Calculated properties

Ba2AsH (No. 129) | RS-DDH | calculated band gap 1.26 eV